First-principles data

Within r2SCAN, tetragonal RhPt₉Al₂ (P4/mmm) is found to have a magnetic moment of 0.2 μB/atom. Within HSE06, orthorhombic CaCrSi₂O₆ (Pbca) is found to have a sizes of the largest moments within atomic spheres (Cr) of 3.10 μB.